Compound, Case, Functional, Length of the breaking S–H bond [Å], Mayer bond order of the breaking S–H bond, Rh-S distance (forming bond) [Å], Mayer bond order of the forming Rh-S bond, Rh-H distance (forming bond) [Å], Mayer bond order of the forming Rh-H bond
the transition state of the gas-phase oxidative addition Rh(C2H4)(acac) + H2S → RhH(C2H4)(acac)(SH), singlet path; acac: acetylacetonate, ωB97X-D3(BJ), 1.86, 0.29, 2.29, 0.87, 1.53, 0.70